According to DFT (PBE), Ti₂AlC MAX phase (P6₃/mmc, hexagonal) (P = 6 GPa) has a V/N of 13.4 Å3/atom.
At the DFT (PBEsol) level, LaS2 (P4/nmm) shows a density of states N(E) averaged over approximately E_F ± 0.2 eV of 0.168 states/eV per atom.
According to r2SCAN meta-GGA, the Mn-Co-Ga-Pb compound Mn₂Co₄GaPb (R3̄m, rhombohedral) (remark: doubtful: it includes the strain energy of another functional's geometry) has a formation energy per atom of 0.00 eV per atom.
At the DFT-LDA level, the Ag-Hg compound Ag₂Hg (P6/mmm, hexagonal) shows a density of states N(E) averaged over approximately E_F ± 0.2 eV of 0.323 states/eV per atom and a mean Fermi velocity ⟨v_F⟩ of 11.76 10⁵ m/s.
According to LAK, Ag3CuAl8 (C222) (remark: doubtful) has a density of states N(E) averaged over approximately E_F ± 0.4 eV of 0.287 states/eV per atom.
According to MACE-MPA-0 (machine-learned potential), the iridium platinum oxide IrPtO₄ (Pmmm, orthorhombic) (biaxially strained by -0.5% in the (001) plane) has a V/N of 11.1 Å3/atom.
At the WC level, GST-124 (R3m, rhombohedral) (remark: doubtful: it includes the strain energy of another functional's geometry) shows a relative energy vs. the R3̄m polymorph of -88.52 meV per atom.
According to PET-OMAD-S (machine-learned potential), a sheet of TiS2 (on the lattice of ZrS2) (remark: without LO-TO splitting) has a highest optical phonon frequency at Γ of 315 cm-1.
At the DFT (PBE) level, ordered LiTa₀.₅Nb₀.₅O₃ (R3, rhombohedral) (P = 2.5 GPa) shows a volume strain ε_V of -3.037 %.
According to DFT (PBEsol), trinickel silicide (Pm3̄m, cubic) (biaxially strained by +2% in the (001) plane) has a mean Fermi velocity ⟨v_F⟩ of 1.733 10⁵ m/s, a ΔE vs. the undeformed cell of 7.932 meV per atom and a mean in-plane stress (negative in compression) of 6.093 GPa.
According to r2SCAN+rVV10, barium aluminum tantalate (Fm3̄m, cubic) has a bulk modulus of 183 GPa.
According to PBE+D3(BJ), sinoite (disilicon dinitride oxide) (biaxially strained by +1% in the (001) plane) has a harmonic mean of the directional hole effective masses of 2.088 mₑ.
According to vdW-DF-cx, LaYAl2O6 (P4/mmm) (+1.5% shear strain between [110] and [001]) has a calculated minimum vertical band gap of 3.207 eV.
According to DFT (PBEsol), ordered Hf₀.₂₅Ti₀.₇₅Si (Pmmm, orthorhombic) has a density of states N(E) averaged over approximately E_F ± 0.2 eV of 0.554 states/eV per atom.
At the DFT (PBE) level, In₆SbAs₂P₃ (P31m, trigonal) ((0001) in-plane biaxial strain of +2%, no out-of-plane cell relaxation) shows a lowest Γ-point phonon frequency excluding acoustic modes (imaginary reported as negative) of 44.52 cm-1.
According to DFT (PBEsol), ordered Ga₀.₅Al₀.₅BN₂ (Amm2, orthorhombic) (+2% axial strain in the [100] direction) (remark: without LO-TO splitting) has a highest optical phonon frequency at Γ of 928 cm-1.